Nb5 Ti1 in No. 12 by DFT (r2SCAN) -> ε1 at 633 nm -4.7, ε″(633 nm) 15
Rh1 Y3 Zn1 in No. 69 by DFT (r2SCAN) -> ε1 at 633 nm -4.7, ε″(633 nm) 17
Mg1 Se8 Sr3 Y3 in No. 166 by r2SCAN+rVV10 -> ε1 at 633 nm 4.7, ε″(633 nm) 0.24
Co1 Nb1 Ru1 Sc1 in No. 99 by DFT (r2SCAN) -> ε1 at 633 nm 13, ε″(633 nm) 22
In12 Pd1 Sc4 in No. 229 by DFT (r2SCAN) -> ε1 at 633 nm -6.7, ε″(633 nm) 28
Cu2NiSn in P4/mmm by DFT (r2SCAN) -> ε1 at 633 nm -5.6, ε″(633 nm) 14
I2 Ir1 La4 Pt1 in No. 10 by r2SCAN+rVV10 -> ε1 at 633 nm 0.55, ε″(633 nm) 8.3
Ca2Ir4Ga3Ge in P-4m2 by DFT (r2SCAN) -> ε1 at 633 nm -2.3, ε″(633 nm) 24
Ga3 Pd12 Sn1 in No. 123 by DFT (r2SCAN) -> ε1 at 633 nm -7.7, ε″(633 nm) 35
Au1 Ba4 Se3 in No. 221 by r2SCAN+rVV10 -> ε1 at 633 nm 5.4, ε″(633 nm) 0.27
Ag1 Mg6 Sn5 in No. 65 by DFT (r2SCAN) -> ε1 at 633 nm -22, ε″(633 nm) 15
Ga2 La1 Zn2 in No. 139 by DFT (r2SCAN) -> ε1 at 633 nm -4.5, ε″(633 nm) 26
C3 Ti2 V1 in No. 71 by DFT (r2SCAN) -> ε1 at 633 nm 14, ε″(633 nm) 18
Ca1 In4 O8 Y1 in No. 160 by DFT (r2SCAN) -> ε1 at 633 nm 1.1, ε″(633 nm) 1.4
Sc1 Tc2 U1 in No. 123 by DFT (r2SCAN) -> ε1 at 633 nm 14, ε″(633 nm) 42
Cu1 Mn2 Ni1 Sb2 in No. 160 by DFT (r2SCAN) -> ε1 at 633 nm 10, ε″(633 nm) 10
HoIr2 in Fd-3m by DFT (r2SCAN) -> ε1 at 633 nm -6.3, ε″(633 nm) 38
Mg5Ga4Al4 in I4/m by DFT (r2SCAN) -> ε1 at 633 nm -14, ε″(633 nm) 38
Ca5 Ga4 Mg1 in No. 123 by DFT (r2SCAN) -> ε1 at 633 nm -9.6, ε″(633 nm) 9.1
Al1 Sn3 Sr2 Zn4 in No. 115 by DFT (r2SCAN) -> ε1 at 633 nm 11, ε″(633 nm) 25
Ga4 Nb1 Ti2 in No. 139 by DFT (r2SCAN) -> ε1 at 633 nm 7.1, ε″(633 nm) 19
Ba1 Pd2 Zn2 in No. 139 by DFT (r2SCAN) -> ε1 at 633 nm -2.3, ε″(633 nm) 17
Ag6 Mg1 Sc5 in No. 71 by DFT (r2SCAN) -> ε1 at 633 nm -2.7, ε″(633 nm) 8.0
CaZnSn in Pnma by DFT (r2SCAN) -> ε1 at 633 nm 14, ε″(633 nm) 26